Calculated properties

CuAl$_3$As$_2$Se$_2$ [P$\bar{4}$m2], Mg$_{Cu}$ defect, in the growth that favours it most by r2SCAN with HSE06 band edges -> defect formation energy E^f for a mid-gap Fermi level 0.67 eV